Simulation summary

SrCuGe in P63/mmc, +1.6% biaxial strain in the (11-20) plane, other dimensions held by DFT-HSE06 → lowest zone-center optical phonon frequency (negative if imaginary) 62.56 cm^-1
ZrTi$_2$S$_4$Se$_2$ in #156, (0001) in-plane biaxial strain of +1% by r²SCAN+D3(BJ) → volume 22 Å^3/atom
PtCaSi$_2$ in #194 by AM05 → computed electronic band gap 0.0 eV
Pt$_3$Ba in #166, uniaxial strain ε = -4.5% along [11-20] by DFT-r2SCAN (remark: without LO-TO splitting) → highest-frequency Γ mode without LO–TO splitting 200 cm^-1
Th$_2$N$_2$Se in #164, uniaxially strained by +2% along [1-100], zero transverse strain by DFT-r2SCAN → computed direct band gap 1.868 eV
Ag$_3$Pt in #123 by DFT-r2SCAN → density ρ 12.92 g/cc, nearest-neighbor distance averaged over all atoms 2.842 Å, cell parameter a 2.842 Å, c-axis lattice parameter 8.257 Å, mean bond length between the Ag site and its 12 nearest neighbours 2.875 Å
Ta$_2$WV$_2$ in #166 by DFT-r2SCAN → computed electronic band gap 0.0 eV
Ga$_4$TeSe$_3$ in #6 by HSE06+D3(BJ) (remark: doubtful: it includes the strain energy of another functional's geometry) → GaSe–GaTe mixing energy (R3m endmembers as reference) 17.56 meV/atom
CoAu$_7$ in #225 by HISS (remark: not the ground state; without LO-TO splitting) → highest-frequency Γ mode without LO–TO splitting 157 cm^-1
HgF2 in Fm-3m by DFT-HSE06 → computed electronic band gap 2.6 eV
Al$_2$Ga$_3$TlP$_6$ in #156 by HISS → computed direct band gap 1.728 eV
MgSnO$_3$ (magnesium metastannate) in #62 by r²SCAN+rVV10 → volume 11 Å^3/atom
HfNb2VC4 in I4/mmm by PET-MAD-S 1.6 (machine-learned potential) → lowest zone-center optical phonon frequency (negative if imaginary) 159.1 cm^-1
Sr3Sc2O6 in I4/mmm, -2.4% biaxial strain in the (001) plane by SevenNet-l3i5 (machine-learned potential) → E$_{strained}$ − E$_{unstrained}$ 11.60 meV/atom, mean in-plane stress (negative in compression) -5.114 GPa
Ta$_2$Li$_2$SeS$_3$ in #156, uniaxial strain ε = -1.5% along [1-100] by HISS → computed electronic band gap 1.2 eV
defect chalcopyrite manganese thiogallate, (001) in-plane biaxial strain of +1.5% by DFT-PBEsol → net spin moment 0.7 Bohr magnetons per atom